Task: estimate the r2SCAN result for ZrAuGa (P-6m2).
Answer: formation energy per atom -0.68 eV atom⁻¹

Q: What does r2SCAN+rVV10 give for Cu2CdGeTe2Se2 (C2)?
A: The calculated density is 5.93 g cm⁻³, the energy above the convex hull of competing phases is 21 meV atom⁻¹ and the energy of cohesion is 3.30 eV atom⁻¹.

Task: estimate the G0W0 from r2SCAN result for MgHg2Cd2Te5 (I-4m2).
Answer: computed Eg (G0W0) 1.18 eV

Q: What does the study of a defect (r2SCAN, against HSE06's band edges) give for a F-for-O substitution (F_{O}) in CaGeO3 perovskite (Pnma)?
A: The defect formation energy E_f (EF at midgap, most favorable chemical potentials) is -0.21 eV.